## Fe2Ni9Zn (space group P4/mmm, No. 123)
r²SCAN results
ε2^inter(3 eV): 13
ε2^inter(5 eV): 5.0

## Hf2Pd6Au (space group C2/m, No. 12)
r²SCAN results
ε2^inter(3 eV): 18
ε2^inter(5 eV): 9.8

## CoIrZnGe (space group F-43m)
r²SCAN results
ε2^inter(0.5 eV): 33
ε2^inter(0.75 eV): 20
ε2^inter(1 eV): 19
ε2^inter(1.25 eV): 23
ε2^inter(1.5 eV): 29
ε2^inter(2 eV): 22

## CaPt2ZnAl (space group I-4m2, No. 119)
r²SCAN results
ε2^inter(3 eV): 9.4
ε2^inter(5 eV): 4.2

## Y5NbN6 (space group C2/m, No. 12)
r²SCAN results
ε2^inter(0.5 eV): 21
ε2^inter(0.75 eV): 6.0
ε2^inter(1 eV): 3.6
ε2^inter(1.25 eV): 2.5
ε2^inter(1.5 eV): 2.2
ε2^inter(2 eV): 2.3

## Mg2Rh5PtB2 (space group P4/mbm)
r²SCAN results
ε2^inter(3 eV): 12
ε2^inter(5 eV): 6.5

## Ca2In3Ga2 (space group C2/m)
r²SCAN results
ε2^inter(3 eV): 11
ε2^inter(5 eV): 4.6

## Y2Au3Al4Ge (space group P-4m2, No. 115)
r²SCAN results
ε2^inter(0.5 eV): 64
ε2^inter(0.75 eV): 43
ε2^inter(1 eV): 33
ε2^inter(1.25 eV): 21
ε2^inter(1.5 eV): 18
ε2^inter(2 eV): 17

## YRh2P (space group Cmcm, No. 63)
r²SCAN results
ε2^inter(0.5 eV): 41
ε2^inter(0.75 eV): 38
ε2^inter(1 eV): 35
ε2^inter(1.25 eV): 25
ε2^inter(1.5 eV): 27
ε2^inter(2 eV): 19

## ZrPd15Sn4 (space group P4/mmm)
r²SCAN results
ε2^inter(3 eV): 13
ε2^inter(5 eV): 6.6

## Ba2Pd3 (space group Cmce, No. 64)
r²SCAN results
ε2^inter(3 eV): 14
ε2^inter(5 eV): 5.7

## CaScTiPt2 (space group I-4m2, No. 119)
r²SCAN results
ε2^inter(3 eV): 8.1
ε2^inter(5 eV): 9.5